Calculated properties

DFT-HSE06 run on orthorhombic intermetallic CaPtZn₃(110) surface (space group Cmcm, no. 63), 20.5 Å film finished: work function = 3.9 eV
DFT-HSE06 run on tetragonal intermetallic Ti₄MoAl₃ (space group P4/mmm, no. 123), neutral Ti-site vacancy, 32-atom cell, from the pure elements (remark: doubtful: it includes the strain energy of another functional's geometry) finished: formation energy = 1.8 eV
DFT-r2SCAN run on tetragonal Cd₃SeTe₂ (space group P4̄m2, no. 115), P substituting for Te (site 2 of 3), 1 in 8 finished: lattice constant a = 4.480 Å, lattice constant c = 19.19 Å, mean distance from the doped site to its 4 nearest neighbours = 2.519 Å, change in volume per atom = -2.811 %
SOGGA run on triclinic intermetallic BaNi₃Ga₂(100) surface (space group P1̄, no. 2), 8.2 Å film finished: density of states within about 0.2 eV of the Fermi level = 0.697 states/eV per atom
r2SCAN+SOC run on tetragonal intermetallic CaGa₃Al(100) surface (space group I4mm, no. 107), 6.5 Å film finished: work function = 4.1 eV
DFT-r2SCAN run on hexagonal intermetallic Hf₃Au₂CuAl₃(101̄0) surface (space group P6̄2m, no. 189), 5.8 Å film finished: work function = 4.0 eV
DD-r2SCANH run on zinc-blende boron phosphide, Bi substituting for P, 1 in 27 finished: calculated widest gap near the Fermi level = 1.818 eV, calculated gap between filled and empty levels = 1.818 eV [observed: undoped BP (zinc blende, F-43m): band gap 2.0 eV]
DFT (LDA) run on tetragonal indium bismuthide (space group P4/nmm, no. 129), Ru substituting for In, 1 in 16 (remark: doubtful: it includes the strain energy of another functional's geometry) finished: substitution energy = 1.6 eV
PBEsol+DMFT run on Ni5SnSe2 (space group I4/mmm), sheet, 1 layer finished: largest lasting moment of a d shell in the paramagnet = 0.108 μB, largest instantaneous moment of a d shell = 1.021 μB, mass enhancement of the quasiparticles = 1.431
DFT-PBEsol run on cubic intermetallic Rh₂CuAl(110) surface (space group Fm3̄m, no. 225), 10.4 Å film finished: calculated band gap = 0.0 eV
r2SCAN-L run on V10Mo (space group C2/m), (100) surface, 15.9 Å film finished: density of states within about 0.2 eV of the Fermi level = 1.389 states/eV per atom
TM run on ZnTiO3 (space group P-1), (010) surface, 9.7 Å film finished: ionization potential = 7.2 eV